DFT results

Within revPBE, spinel Ni3S4 is found to have a formation energy of -0.30 eV/atom. Experimentally, it has a formation enthalpy of -301.11 kJ/mol (298 K).
marcasite-type CrSb2 was studied in r²SCAN, where its cohesive energy equals 2.94 eV per atom.